1. Fe5MnSi2 [P-4m2]: r²SCAN (remark: doubtful: it relaxed to a cell whose proportions differ from the given one's by over 8%) density of states N(E) averaged over approximately E_F ± 0.2 eV 0.626 states/eV per atom, near-E_F spin polarization -30.27 %, maximum site-projected spin moment 3.004 Bohr magnetons